First-principles data

- Si-N bond breaking by H2O in the water-solvated SiF3-N(CH3)SiH3 cluster model of SiCN, 3 further explicit waters, in pure water, associative path: ωB97M-V/SMD//B3LYP-D4 (remark: this method missed its lab check; the change with temperature is unreliable; ωB97M-V's Si-N barriers are far below those from measured etch rates) overall free-energy barrier ΔG‡ (80 °C, largest climb from the reactants or any earlier minimum) 50.1 kJ mol⁻¹, log10 of the Eyring rate constant per bond (s⁻¹) in pure water at 80 °C 5.5, overall free-energy barrier ΔG‡ (160 °C, largest climb from the reactants or any earlier minimum) 63.6 kJ mol⁻¹, log10 of the Eyring rate constant per bond (s⁻¹) in pure water at 160 °C 5.3